First-principles data

Task: estimate the r2SCAN+rVV10 result for a Ga atom (in C4H10Ga; bonded to 2 C, and to 2 O of the surface) of the adsorbed product of the step O-H* + GaEt3 → O-GaEt2* + C2H6 on hydroxylated α-Al$_{2}$O$_{3}$ (0001) facet with bridge-bonded OH at a surface concentration of 15.3/nm² (surface coverage 0.73 nm⁻²) (remark: the product may have lower forms).
Answer: shortest Ga-C bond distance 1.98 Å and longest Ga-C bond distance 2.02 Å

Task: estimate the r2SCAN+rVV10 result for a Ga atom (bonded to 3 C, and to N of the surface) of intact adsorbed GaMe3 on bare cubic TaN(100), distorted (coverage 0.65 per nm²) (remark: the thin slab distorts; the surface is metastable, as it has a lower form).
Answer: shortest Ga-C bond distance 1.98 Å, longest Ga-C bond distance 2.04 Å, Ga–N bond length to the surface 2.03 Å and vertical distance above the highest heavy atom of the adsorbate-free surface 1.5 Å